{"compound": "Ni3Pt2Fe2", "space_group": "Cmmm, no. 65", "system": "[100] axis strained uniaxially by +1%", "method": "DFT (PBEsol)", "total magnetic moment per atom [μ_B/atom]": 1.15}